Within diffusion Monte Carlo on cohesion (with LDA's fixed nodes, against r2SCAN+rVV10), B2As (space group C2/m) is found to have a ΔE_coh (DMC − DFT) of -0.22 eV atom⁻¹.
cristobalite-type BPO4 (space group I-4) was studied in diffusion Monte Carlo on cohesion (with LDA's fixed nodes, against r2SCAN+rVV10), where its ΔE_coh (DMC − DFT) equals -0.08 eV atom⁻¹.
Within diffusion Monte Carlo on cohesion (with LDA's fixed nodes, against r2SCAN), Na6BaI8 (space group Fm-3m) is found to have a ΔE_coh (DMC − DFT) of 0.12 eV atom⁻¹.
Within diffusion Monte Carlo on cohesion (with LDA's fixed nodes, against r2SCAN+rVV10), α-aluminum oxide (space group R-3c) is found to have a ΔE_coh (DMC − DFT) of -0.10 eV atom⁻¹.
NaLiB4O7 (lithium sodium tetraborate) (space group Fdd2) was studied in diffusion Monte Carlo on cohesion (with LDA's fixed nodes, against r2SCAN), where its ΔE_coh (DMC − DFT) equals -0.03 eV atom⁻¹.
Within diffusion Monte Carlo on cohesion (with LDA's fixed nodes, against r2SCAN), rock-salt calcium selenide is found to have a ΔE_coh (DMC − DFT) of -0.07 eV atom⁻¹.
stishovite (SiO2) (space group P42/mnm) was studied in diffusion Monte Carlo on cohesion (with LDA's fixed nodes, against r2SCAN), where its ΔE_coh (DMC − DFT) equals 0.04 eV atom⁻¹.
Within diffusion Monte Carlo on cohesion (with LDA's fixed nodes, against r2SCAN), NaBe2BC2 (space group Pnma) is found to have a ΔE_coh (DMC − DFT) of -0.17 eV atom⁻¹.
Within diffusion Monte Carlo on cohesion (with LDA's fixed nodes, against r2SCAN+rVV10), BeB12N2 (space group R-3m) is found to have a ΔE_coh (DMC − DFT) of -0.26 eV atom⁻¹.
Within diffusion Monte Carlo on cohesion (with LDA's fixed nodes, against r2SCAN), LiAlB4C4 (space group Cmce) is found to have a ΔE_coh (DMC − DFT) of -0.06 eV atom⁻¹.
B46C13 (space group P1) was studied in diffusion Monte Carlo on cohesion (with LDA's fixed nodes, against r2SCAN), where its ΔE_coh (DMC − DFT) equals -0.11 eV atom⁻¹.
Within diffusion Monte Carlo on cohesion (with LDA's fixed nodes, against r2SCAN), CsSrI3 (cesium strontium iodide) (space group Cmcm) is found to have a ΔE_coh (DMC − DFT) of 0.16 eV atom⁻¹.
Ba2Ca2Sb2O (space group I4/mmm) was studied in diffusion Monte Carlo on cohesion (with LDA's fixed nodes, against r2SCAN), where its ΔE_coh (DMC − DFT) equals -0.12 eV atom⁻¹.
NaLiS (space group P4/nmm) was studied in diffusion Monte Carlo on cohesion (with LDA's fixed nodes, against r2SCAN+rVV10), where its ΔE_coh (DMC − DFT) equals -0.04 eV atom⁻¹.
Within diffusion Monte Carlo on cohesion (with LDA's fixed nodes, against r2SCAN+rVV10), PO2F (phosphenic fluoride) (space group P212121) is found to have a ΔE_coh (DMC − DFT) of -0.07 eV atom⁻¹.
Be3Al2C3 (space group R-3m) was studied in diffusion Monte Carlo on cohesion (with LDA's fixed nodes, against r2SCAN), where its ΔE_coh (DMC − DFT) equals -0.19 eV atom⁻¹.
Within diffusion Monte Carlo on cohesion (with LDA's fixed nodes, against r2SCAN+rVV10), ScPS4 (space group P21/c) is found to have a ΔE_coh (DMC − DFT) of -0.21 eV atom⁻¹.
Within diffusion Monte Carlo on cohesion (with LDA's fixed nodes, against r2SCAN+rVV10), P2S7 (space group P-1) is found to have a ΔE_coh (DMC − DFT) of -0.27 eV atom⁻¹.
NaSrI3 (space group R-3) was studied in diffusion Monte Carlo on cohesion (with LDA's fixed nodes, against r2SCAN), where its ΔE_coh (DMC − DFT) equals 0.06 eV atom⁻¹.
AlSi2C2N (space group Cmc21) was studied in diffusion Monte Carlo on cohesion (with LDA's fixed nodes, against r2SCAN+rVV10), where its ΔE_coh (DMC − DFT) equals -0.12 eV atom⁻¹.
calcite-type scandium borate was studied in diffusion Monte Carlo on cohesion (with LDA's fixed nodes, against r2SCAN), where its ΔE_coh (DMC − DFT) equals -0.03 eV atom⁻¹.
Be4As2S (space group I-4m2) was studied in diffusion Monte Carlo on cohesion (with LDA's fixed nodes, against r2SCAN+rVV10), where its ΔE_coh (DMC − DFT) equals -0.37 eV atom⁻¹.
RbAlSiTe4 (space group I222) was studied in diffusion Monte Carlo on cohesion (with LDA's fixed nodes, against r2SCAN), where its ΔE_coh (DMC − DFT) equals 0.13 eV atom⁻¹.
Within diffusion Monte Carlo on cohesion (with LDA's fixed nodes, against r2SCAN), Y2Zr4O11 (space group Cm) is found to have a ΔE_coh (DMC − DFT) of 0.12 eV atom⁻¹.
Within diffusion Monte Carlo on cohesion (with LDA's fixed nodes, against r2SCAN), Al2SbAs (space group I-42d) is found to have a ΔE_coh (DMC − DFT) of 0.01 eV atom⁻¹.
Within diffusion Monte Carlo on cohesion (with LDA's fixed nodes, against r2SCAN), Be2SeS (space group I-42d) is found to have a ΔE_coh (DMC − DFT) of -0.16 eV atom⁻¹.
Al5O3N3 (space group Pmm2) was studied in diffusion Monte Carlo on cohesion (with LDA's fixed nodes, against r2SCAN), where its ΔE_coh (DMC − DFT) equals 0.00 eV atom⁻¹.
BN (boron nitride) (space group P63/mmc) was studied in diffusion Monte Carlo on cohesion (with LDA's fixed nodes, against r2SCAN), where its ΔE_coh (DMC − DFT) equals -0.07 eV atom⁻¹.
Within diffusion Monte Carlo on cohesion (with LDA's fixed nodes, against r2SCAN), MgSi2B12 (space group Cmc21) is found to have a ΔE_coh (DMC − DFT) of -0.16 eV atom⁻¹.
Within diffusion Monte Carlo on cohesion (with LDA's fixed nodes, against r2SCAN), Ca3O2Br2 (space group C2/m) is found to have a ΔE_coh (DMC − DFT) of -0.09 eV atom⁻¹.
Cs3C2Br (space group Cm) was studied in diffusion Monte Carlo on cohesion (with LDA's fixed nodes, against r2SCAN), where its ΔE_coh (DMC − DFT) equals 0.07 eV atom⁻¹.
Within diffusion Monte Carlo on cohesion (with LDA's fixed nodes, against r2SCAN+rVV10), KP3I4 (space group P-1) is found to have a ΔE_coh (DMC − DFT) of -0.17 eV atom⁻¹.